- bixbyite In2O3 [Ia-3], P on O's site, charge +3, P relaxed off the site, like an interstitial beside a vacancy, no free-carrier scattering, 1e20 defects/cm³: PBEsol (partly with r2SCAN force constants) + T-matrix and Boltzmann transport (remark: the same calculation in r2SCAN missed its lab check on dopants that give free carriers) lattice thermal conductivity κL at 300 K in the mass-only approximation for defect scattering 12.8 W m⁻¹ K⁻¹